Simulation summary

Calculations on the (010) surface of In4PAs3 (Cm, monoclinic) (4.3 Å film) with DFT-HSE06 yield a calculated band gap of 2.3 eV.

Calculations on Ir4Ni (R-3m, rhombohedral) with MACE-MPA-0 (machine-learned potential) yield a volume of 14 Å³ per atom.